At the PET-MAD-S 1.6 (machine-learned potential) level, KTlTe (Pnma) shows a lowest zone-centre optic mode frequency (negative when imaginary) of 19.97 1/cm.
At the DFT-PBEsol level, Cu1 Sn2 (I4/mmm, #139) (in the AgSn2 lattice) shows a calculated VBM–CBM gap of 0.00 eV.